compound  case  method  remark  ΔE vs. Pca2_1 [meV per formula unit]
antipolar Pbca phase of HfO2 with 18.8% Ti substitution on the cation sublattice  no applied stress, one SQS realization with cell contents Hf26Ti6O64  r2SCAN+rVV10  not checked against measurements  -11.4
monoclinic (P21/c) ZrO2 with Gd on 6.25% and Ti on 3.12% of cation sites and compensating vacancies on 1.56% of O sites  no applied stress, one SQS realization with cell contents Zr29Gd2TiO63  HSE06 on r2SCAN+rVV10 geometries  not checked against measurements  -56.5
P42/nmc-phase ZrO2 with 6.25% Al and 6.25% Y cation substitution, compensated by vacancies on 3.12% of the O sites  no applied stress, one SQS realization with cell contents Zr28Al2Y2O62  r2SCAN  the same calculation in r2SCAN+rVV10 missed its lab check; a more distorted form of the stress-free polar phase is lower  -49.6
monoclinic (P21/c) Hf0.5Zr0.5O2 with Ga on 3.12% of the cation sites and F on 1.56% of the anion sites  stress-free, one quasi-random Zr16Hf15GaO63F cell  HSE06 on r2SCAN+rVV10 geometries  not checked against measurements  -65.6
antipolar orthorhombic (Pbca) HfO2 with Al on 6.25% of the cation sites, Ce on 3.12% of the cation sites and compensating vacancies on 1.56% of the O sites  stress-free, one quasi-random Hf29Al2CeO63 cell  r2SCAN  not checked against measurements  -5.4
tetragonal P42/nmc ZrO2 with Bi substituting 18.8% of the cation sites and charge-compensating vacancies on 4.69% of the O sites  no applied stress, one SQS realization with cell contents Zr26Bi6O61  r2SCAN+rVV10  this method missed its lab check; a more distorted form of the stress-free polar phase is lower  -22.4
monoclinic ZrO2 (P21/c) with uncompensated O vacancies on 1.56% of O sites  Zr32O63 supercell, cell shape and volume relaxed to zero stress  HSE06 on r2SCAN+rVV10 geometries  not checked against measurements  -55.9
monoclinic (P21/c) Hf0.5Zr0.5O2 with La on 6.25% and Ti on 3.12% of cation sites and compensating vacancies on 1.56% of O sites  no applied stress, one SQS realization with cell contents Zr15Hf14La2TiO63  LDA  not checked against measurements  -19.3
HfO2:In,Ta (12.5 and 12.5 cat%, respectively) in the monoclinic P21/c phase  no applied stress, one SQS realization with cell contents Hf24In4Ta4O64  r2SCAN+rVV10  not checked against measurements  -31.1
antipolar orthorhombic HfO2 (space group Pbca) in which yttrium and cerium substitute for 6.25% and 3.12% of the cations, respectively, and 1.56% of the oxygen sites are left empty to compensate  no applied stress, one SQS realization with cell contents Hf29Y2CeO63  r2SCAN  not checked against measurements  -7.4
monoclinic (P21/c) HfO2 with Al on 12.5% of the cation sites and compensating vacancies on 3.12% of the O sites, with the dopants clustered on neighbouring sites  Hf28Al4O62 supercell, cell shape and volume relaxed to zero stress  HSE06 on r2SCAN+rVV10 geometries  not checked against measurements  -52.2
antipolar orthorhombic (Pbca) HfO2 with Gd on 6.25% of the cation sites, Si on 3.12% of the cation sites and compensating vacancies on 1.56% of the O sites  stress-free, one quasi-random Hf29Gd2SiO63 cell  r2SCAN+rVV10  not checked against measurements  -11.4
dysprosium-doped Hf0.5Zr0.5O2, monoclinic P21/c polymorph, 12.5% cation-site substitution, 3.12% of O sites vacant as compensation  no applied stress, one SQS realization with cell contents Hf14Zr14Dy4O62  HSE06 on r2SCAN+rVV10 geometries  not checked against measurements  -38.4
antipolar orthorhombic Hf0.5Zr0.5O2 (Pbca) with 6.25% of the cations replaced by V and 3.12% of the anions by N  no applied stress, one SQS realization with cell contents Hf15Zr15V2O62N2  r2SCAN  not checked against measurements  -0.4
antipolar orthorhombic (Pbca) HfO2 co-doped with 3.12 cat.% Lu and 3.12 cat.% Nb  no applied stress, one SQS realization with cell contents Hf30LuNbO64  PBEsol  not checked against measurements  -16.7
erbium-doped HfO2, monoclinic P21/c polymorph, 6.25% cation-site substitution, 1.56% of O sites vacant as compensation  no applied stress, one SQS realization with cell contents Hf30Er2O63  r2SCAN+rVV10  not checked against measurements  -35.0
HfO2:Gd,Ta (3.12 and 3.12 cat%, respectively) in the monoclinic P21/c phase  no applied stress, one SQS realization with cell contents Hf30GdTaO64  r2SCAN+rVV10  not checked against measurements  -39.3
tetragonal P42/nmc ZrO2 with Er substituting 18.8% of the cation sites and charge-compensating vacancies on 4.69% of the O sites  no applied stress, one SQS realization with cell contents Zr26Er6O61  r2SCAN+rVV10  this method missed its lab check; the polar phase is strongly distorted; a more distorted form of the stress-free polar phase is lower; nearer to cubic than to tetragonal  -72.6
monoclinic (P21/c) Hf0.5Zr0.5O2 with Sc on 12.5% of the cation sites and Nb on 12.5% of the cation sites  stress-free, one quasi-random Hf12Zr12Sc4Nb4O64 cell  PBEsol  not checked against measurements  -56.9
calcium-doped HfO2, monoclinic P21/c polymorph, 3.12% cation-site substitution, 1.56% of O sites vacant as compensation  no applied stress, one SQS realization with cell contents Hf31CaO63  r2SCAN+rVV10  not checked against measurements  -38.4
t-phase HfO2 (space group P42/nmc) with 6.25 cation% Y and 6.25 cation% Ta  no applied stress, one SQS realization with cell contents Hf28Y2Ta2O64  LDA  the same calculation in r2SCAN+rVV10 missed its lab check; the tetragonal cell is distorted, and is tetragonal only on average  49.1
antipolar orthorhombic (Pbca) ZrO2 with Y on 12.5% of the cation sites and compensating vacancies on 3.12% of the O sites, with the dopants clustered on neighbouring sites  Zr28Y4O62 supercell, cell shape and volume relaxed to zero stress  LDA  not checked against measurements; the polar phase is strongly distorted  -1.3
monoclinic (P21/c) ZrO2 with Mn on 6.25% of the cation sites and compensating vacancies on 3.12% of the O sites  stress-free, one quasi-random Zr30Mn2O62 cell  PBEsol  not checked against measurements  -50.9
antipolar orthorhombic (Pbca) Hf0.5Zr0.5O2 co-doped with 12.5 cat.% Lu and 12.5 cat.% Nb  no applied stress, one SQS realization with cell contents Hf12Zr12Lu4Nb4O64  PBEsol  not checked against measurements  -12.6